Calculated properties

[r2SCAN] Sc2PdGa2 intermetallic (Amm2, #38): density of states within about 0.2 eV of the Fermi level = 0.578 states/eV per atom
[vdW-DF-cx] Sr2FeTaO6 (P4/mmm), +2% biaxial strain in the (001) plane: density of states within about 0.2 eV of the Fermi level = 0.298 states/eV per atom, spin polarisation near the Fermi level = -43.83 %, largest spin moment on one atom = 3.182 μB
[rVV10+SOC] Sc2MnIr3 intermetallic (P-3m1, #164): density of states within about 0.2 eV of the Fermi level = 0.413 states/eV per atom, largest spin moment on one atom = 3.578 μB, largest orbital moment on one atom, in size = 0.064 μB
[AM05] rhombohedral nickel carbide: density of states within about 0.2 eV of the Fermi level = 0.655 states/eV per atom
[LDA] NiRhPdGa intermetallic (F-43m, #216): density of states within about 0.2 eV of the Fermi level = 1.198 states/eV per atom, mean Fermi velocity = 1.658 10⁵ m/s, spin polarisation near the Fermi level = -47.54 %, largest spin moment on one atom = 0.444 μB
[r2SCAN] In2CoNiSn2 intermetallic (R3m, #160), +1.6% biaxial strain in the (11-20) plane, other dimensions held: density of states within about 0.2 eV of the Fermi level = 0.572 states/eV per atom, energy relative to the unstrained cell = 6.650 meV/atom, mean in-plane stress, positive in tension = 3.380 GPa
[r2SCAN+rVV10] RuRhAl (Cmcm): density of states within about 0.2 eV of the Fermi level = 0.946 states/eV per atom
[r2SCAN] MgLa2Cu3Al4 intermetallic (P-4m2, #115) (remark: doubtful): density of states within about 0.2 eV of the Fermi level = 0.628 states/eV per atom
[r2SCAN] NbMo2SiN2 (P4mm): density of states within about 0.2 eV of the Fermi level = 0.686 states/eV per atom
[r2SCAN] Fe7Pd intermetallic (I4/mmm, #139): density of states within about 0.2 eV of the Fermi level = 0.423 states/eV per atom, spin polarisation near the Fermi level = -39.33 %, shear modulus (Hill average) = 71.92 GPa, Young's modulus (Hill average) = 190.5 GPa, elastic constant C11 = 284.4 GPa, elastic constant C12 = 101.4 GPa
[r2SCAN+SOC] Rh5Al3 intermetallic (Cmmm, #65), +2% biaxial strain in the (010) plane, other dimensions held: density of states within about 0.2 eV of the Fermi level = 0.584 states/eV per atom
[OFR2] calcium magnesium rhodium oxide (Ca2MgRhO6) (R-3, #148) (remark: not the ground state): density of states within about 0.2 eV of the Fermi level = 0.282 states/eV per atom, spin polarisation near the Fermi level = 13.34 %, largest spin moment on one atom = 1.283 μB